First-principles data

DFT (r2SCAN) run on low-density a-InGaZnO4 (ρ = 4.75 g/cm³), O atom (bonded to 1 In, 1 Ga and 1 Zn; to 2 In, 1 Ga and 1 Zn without the defect; 2.36 Å from the defect) at an O vacancy (charge +2; the missing O was bonded to 2 In and 1 Zn; nearest metals In at 2.2 Å, Zn at 2.3 Å, In at 2.4 Å, Ga at 3.2 Å and In at 3.5 Å) (remark: not checked against measurements; a learned potential made the glass; includes a lasting rearrangement of the glass; without the cell's charged background, about 0.2 eV higher per unit of positive charge; with the core hole its sign may differ) finished: ΔE_B(O 1s, initial state) with respect to the pristine-film O average = 0.36 eV, O 1s binding energy shift in the initial-state approximation, relative to the same atom without the defect = 0.39 eV